Calculations on Ta on Ga's site in ZnInGaO4 in R3m (ordered model, charge +2, no free-carrier scattering, averaged over directions) with PBEsol (partly with r2SCAN force constants) + T-matrix and Boltzmann transport (remark: the same calculation in r2SCAN missed its lab check on dopants that give free carriers; the defect's scattering is probably a little low; the real, disordered material conducts heat much less well) yield a threshold defect concentration (lowering the lattice thermal conductivity at 300 K by 10%) of 4.2e+19 cm⁻³ and a threshold defect concentration (lowering the lattice thermal conductivity at 300 K by 50%) of 7.2e+20 cm⁻³.
With r2SCAN + T-matrix and Boltzmann transport, we obtain for Er on Si's site in beta-Si3N4 in P63/m (charge -1, no free-carrier scattering, averaged over directions) (remark: this method missed its lab check on dopants that give free carriers; the defect's scattering is probably a little low; this method makes the pure crystal's conductivity far too high; a defect's relative effect may be much too large) a threshold defect concentration (lowering the lattice thermal conductivity at 300 K by 10%) of 1.3e+18 cm⁻³ and a threshold defect concentration (lowering the lattice thermal conductivity at 300 K by 50%) of 2.1e+19 cm⁻³.
Calculations on the nitrogen monovacancy (V_N) in c-BN (charge state +1, free-carrier scattering neglected) with PBEsol (partly with r2SCAN force constants) + T-matrix and Boltzmann transport (remark: the same calculation in r2SCAN missed its lab check on dopants that give free carriers; the defect's scattering is probably a little low; from a small supercell, whose images affect the defect strongly; a lower structure may have been missed; this charge state may not be the stable one) yield a threshold defect concentration (lowering the lattice thermal conductivity at 300 K by 10%) of 6e+18 cm⁻³ and a threshold defect concentration (lowering the lattice thermal conductivity at 300 K by 50%) of 9e+19 cm⁻³.
Calculations on interstitial Pt in diamond cubic Si in Fd-3m (neutral) with PBEsol (partly with r2SCAN force constants) + T-matrix and Boltzmann transport (remark: the same calculation in r2SCAN missed its lab check; from a small supercell, whose images affect the defect strongly; rough, as an atom is too loosely held to be harmonic; rough, as it relaxed to another structure than r2SCAN's; that move may be an artifact of one k-point; rough, as its distortion may be an artifact of one k-point) yield a threshold defect concentration (lowering the lattice thermal conductivity at 300 K by 10%) of 1.1e+18 cm⁻³ and a threshold defect concentration (lowering the lattice thermal conductivity at 300 K by 50%) of 2.4e+19 cm⁻³.
With HSE06 (partly with r2SCAN force constants) + T-matrix and Boltzmann transport, we obtain for a substitutional Ni impurity at the Mg site in periclase (MgO) (charge state +2, free-carrier scattering neglected) (remark: the same calculation in r2SCAN missed its lab check on dopants that give free carriers; the defect's scattering is probably a little low) a threshold defect concentration (lowering the lattice thermal conductivity at 300 K by 10%) of 4.6e+19 cm⁻³ and a threshold defect concentration (lowering the lattice thermal conductivity at 300 K by 50%) of 8.8e+20 cm⁻³.
Calculations on Cr on Al's site in alpha-Al2O3 in R-3c (neutral, 3 unpaired electrons, averaged over directions) with PBEsol (partly with r2SCAN force constants) + T-matrix and Boltzmann transport (remark: the same calculation in r2SCAN missed its lab check; leaves out scattering by the defect's spin or reorientation) yield a threshold defect concentration (lowering the lattice thermal conductivity at 300 K by 10%) of 1.9e+20 cm⁻³.
With r2SCAN + T-matrix and Boltzmann transport, we obtain for In on C's site in 4H-SiC in P63mc (4H polytype, hexagonal (h) C site, charge -1, no free-carrier scattering, averaged over directions) (remark: this method missed its lab check on dopants that give free carriers; the defect's scattering is probably a little low) a threshold defect concentration (lowering the lattice thermal conductivity at 300 K by 10%) of 1.3e+18 cm⁻³ and a threshold defect concentration (lowering the lattice thermal conductivity at 300 K by 50%) of 3.4e+19 cm⁻³.
With PBEsol (partly with r2SCAN force constants) + T-matrix and Boltzmann transport, we obtain for Al at a substitutional site in diamond (C) (q = +1, 2S = 2, no scattering by free electrons or holes) (remark: the same calculation in r2SCAN missed its lab check on dopants that give free carriers; leaves out scattering by the defect's spin or reorientation; rough, as its spin state depends on the k-points) a threshold defect concentration (lowering the lattice thermal conductivity at 300 K by 10%) of 1.5e+18 cm⁻³ and a threshold defect concentration (lowering the lattice thermal conductivity at 300 K by 50%) of 2.3e+19 cm⁻³.
With HSE06 (partly with r2SCAN force constants) + T-matrix and Boltzmann transport, we obtain for Nb on Ga's site in wurtzite GaN in P63mc (charge +2, no free-carrier scattering, averaged over directions) (remark: the same calculation in r2SCAN missed its lab check on dopants that give free carriers; the defect's scattering is probably a little low; from a small supercell, whose images affect the defect strongly) a threshold defect concentration (lowering the lattice thermal conductivity at 300 K by 10%) of 1.5e+19 cm⁻³ and a threshold defect concentration (lowering the lattice thermal conductivity at 300 K by 50%) of 2.3e+20 cm⁻³.
With HSE06 (partly with r2SCAN force constants) + T-matrix and Boltzmann transport, we obtain for a substitutional F impurity at the As site in ZB InAs (neutral, F relaxed off-center, resembling a vacancy-interstitial pair) (remark: the same calculation in r2SCAN missed its lab check; rough, as a distortion around the defect is nearly unstable) a threshold defect concentration (lowering the lattice thermal conductivity at 300 K by 10%) of 2.8e+18 cm⁻³ and a threshold defect concentration (lowering the lattice thermal conductivity at 300 K by 50%) of 4.6e+19 cm⁻³.
With HSE06 (partly with r2SCAN force constants) + T-matrix and Boltzmann transport, we obtain for a substitutional Zn impurity at the Al site in w-AlN (defects of charge -1, no scattering by free electrons or holes, mean over crystal directions) (remark: the same calculation in r2SCAN missed its lab check on dopants that give free carriers; the defect's scattering is probably a little low) a threshold defect concentration (lowering the lattice thermal conductivity at 300 K by 10%) of 5.1e+18 cm⁻³ and a threshold defect concentration (lowering the lattice thermal conductivity at 300 K by 50%) of 9.3e+19 cm⁻³.
With PBEsol (partly with r2SCAN force constants) + T-matrix and Boltzmann transport, we obtain for a substitutional C impurity at the P site in zincblende InP in F-43m (charge state -1, free-carrier scattering neglected) (remark: the same calculation in r2SCAN missed its lab check on dopants that give free carriers; the defect's scattering is probably a little low) a threshold defect concentration (lowering the lattice thermal conductivity at 300 K by 10%) of 1.5e+19 cm⁻³ and a threshold defect concentration (lowering the lattice thermal conductivity at 300 K by 50%) of 2.6e+20 cm⁻³.
With r2SCAN + T-matrix and Boltzmann transport, we obtain for a substitutional Fe impurity at the Ga site in ZB GaAs (neutral charge state, spin magnetic moment 5 μ_B) (remark: this method missed its lab check; leaves out scattering by the defect's spin or reorientation; the change in the bonds probably reaches beyond the atoms calculated) a threshold defect concentration (lowering the lattice thermal conductivity at 300 K by 10%) of 5.8e+19 cm⁻³ and a threshold defect concentration (lowering the lattice thermal conductivity at 300 K by 50%) of 8.1e+20 cm⁻³.
With r2SCAN + T-matrix and Boltzmann transport, we obtain for a substitutional B impurity at the Ga site in zincblende GaSb in F-43m (charge-neutral) (remark: this method missed its lab check) a threshold defect concentration (lowering the lattice thermal conductivity at 300 K by 10%) of 2.3e+19 cm⁻³ and a threshold defect concentration (lowering the lattice thermal conductivity at 300 K by 50%) of 3.4e+20 cm⁻³.
With r2SCAN + T-matrix and Boltzmann transport, we obtain for a substitutional Cu impurity at the Al site in zincblende AlP (charge state -2, free-carrier scattering neglected) (remark: this method missed its lab check on dopants that give free carriers; the defect's scattering is probably a little low) a threshold defect concentration (lowering the lattice thermal conductivity at 300 K by 10%) of 5.8e+18 cm⁻³ and a threshold defect concentration (lowering the lattice thermal conductivity at 300 K by 50%) of 8.8e+19 cm⁻³.
Calculations on O at an interstitial site in zincblende GeSi in F-43m (ordered cell, neutral defect) with HSE06 (partly with r2SCAN force constants) + T-matrix and Boltzmann transport (remark: the same calculation in r2SCAN missed its lab check; from a small supercell, whose images affect the defect strongly; the real, disordered material conducts heat much less well; rough, as an atom is too loosely held to be harmonic) yield a threshold defect concentration (lowering the lattice thermal conductivity at 300 K by 10%) of 6.1e+18 cm⁻³ and a threshold defect concentration (lowering the lattice thermal conductivity at 300 K by 50%) of 1e+20 cm⁻³.
With PBEsol (partly with r2SCAN force constants) + T-matrix and Boltzmann transport, we obtain for Zr on Zn's site in wurtzite ZnO in P63mc (charge +2, no free-carrier scattering, averaged over directions) (remark: the same calculation in r2SCAN missed its lab check on dopants that give free carriers; the defect's scattering is probably a little low; the change in the bonds probably reaches beyond the atoms calculated) a threshold defect concentration (lowering the lattice thermal conductivity at 300 K by 10%) of 1.1e+19 cm⁻³ and a threshold defect concentration (lowering the lattice thermal conductivity at 300 K by 50%) of 2.2e+20 cm⁻³.
Calculations on a substitutional Ge impurity at the B site in cubic BAs (charge state +1, free-carrier scattering neglected) with r2SCAN + T-matrix and Boltzmann transport (remark: this method missed its lab check on dopants that give free carriers) yield a threshold defect concentration (lowering the lattice thermal conductivity at 300 K by 10%) of 6.3e+17 cm⁻³ and a threshold defect concentration (lowering the lattice thermal conductivity at 300 K by 50%) of 7.4e+18 cm⁻³.
With r2SCAN + T-matrix and Boltzmann transport, we obtain for interstitial F in wurtzite BeO in P63mc (charge -1, no free-carrier scattering, averaged over directions) (remark: this method missed its lab check on dopants that give free carriers; the defect's scattering is probably a little low) a threshold defect concentration (lowering the lattice thermal conductivity at 300 K by 10%) of 5e+18 cm⁻³ and a threshold defect concentration (lowering the lattice thermal conductivity at 300 K by 50%) of 5.9e+19 cm⁻³.
Calculations on a substitutional Zr impurity at the B site in zincblende BP (Zr relaxes away from the ideal site, net defect charge +1, phonon scattering by carriers not included) with PBEsol (partly with r2SCAN force constants) + T-matrix and Boltzmann transport (remark: the same calculation in r2SCAN missed its lab check on dopants that give free carriers; from a small supercell, whose images affect the defect strongly) yield a threshold defect concentration (lowering the lattice thermal conductivity at 300 K by 10%) of 8.4e+17 cm⁻³ and a threshold defect concentration (lowering the lattice thermal conductivity at 300 K by 50%) of 1.8e+19 cm⁻³.
Calculations on a substitutional F impurity at the O site in beta-Ga2O3 (O site (CN = 3, two octahedral Ga neighbors), defect charge +1, carrier scattering of phonons excluded, mean over crystal directions) with r2SCAN + T-matrix and Boltzmann transport (remark: this method missed its lab check on dopants that give free carriers; the defect's scattering is probably a little low) yield a threshold defect concentration (lowering the lattice thermal conductivity at 300 K by 10%) of 1.9e+20 cm⁻³.